1. PbFCl-type NdOCl(001) with a cubic CaS(100) overlayer: r2SCAN+rVV10 work of interfacial separation 0.698 J/m2, shortest nearest-neighbor distance across the interface 2.74 angstrom, interfacial dipole shift -0.527 eV